First-principles data

When InGaPAs (space group No. 8) (-3% biaxial strain in the (001) plane) is calculated with PBE (remark: doubtful: the gap is so narrow that the bands may be inverted), the m_h* (harmonic average over directions) is 0.065 mₑ.
We ran GLLB-SC on Ge4SSe3 (space group No. 6) (+0.5% uniaxial strain along [001]) (remark: doubtful) and found that its m_h* (harmonic average over directions) is 0.618 mₑ.
We ran WC on NaSbOSe (space group No. 160) and found that its m_h* (harmonic average over directions) is 1.146 mₑ.
When aluminium selenide (space group No. 146) (+0.75% biaxial strain in the (0001) plane) is calculated with PBEsol, the m_h* (harmonic average over directions) is 1.177 mₑ, the total energy per atom referenced to zero strain is 0.682 meV/atom and the half-trace of the in-plane stress tensor (compression negative) is 0.666 GPa.
When La2ScAlO6 (space group I4/m) (+2% uniaxial strain along [100], other dimensions held) is calculated with PBEsol, the m_h* (harmonic average over directions) is 1.028 mₑ, the total energy per atom referenced to zero strain is 3.936 meV/atom and the axial stress under uniaxial loading (tensile positive) is 5.591 GPa.
When Hf2ZrGeO8 (space group No. 3) is calculated with PBE (remark: doubtful), the m_h* (harmonic average over directions) is 4.649 mₑ.
We ran rSCAN on SrCaSn2O6 (space group No. 123) (remark: doubtful) and found that its m_h* (harmonic average over directions) is 1.038 mₑ.
When MgHf2O5 (space group No. 63) (+0.75% uniaxial strain along [001]) is calculated with PBEsol (remark: doubtful), the m_h* (harmonic average over directions) is 1.028 mₑ.
When an atomically thin sheet of Sn3Se4S2 (+1% uniaxial strain in its plane, at right angles to a shortest lattice vector) is calculated with r2SCAN, the m_h* (harmonic average over directions) is 0.450 mₑ, the total energy per atom referenced to zero strain is 0.810 meV/atom and the uniaxial stress as force per unit width (positive for tension) is 0.646 N/m.
When Sn2ScTaO6 (space group No. 225) is calculated with LAK, the m_h* (harmonic average over directions) is 0.453 mₑ.
We ran PBEsol on Sc7InN8 (space group No. 12) (+0.5% biaxial strain in the (010) plane) and found that its m_h* (harmonic average over directions) is 0.362 mₑ.
We ran PBEsol on elpasolite Cs2KInF6 (remark: doubtful: the k-points may have missed a band edge, or a crossing of bands) and found that its m_h* (harmonic average over directions) is 2.520 mₑ.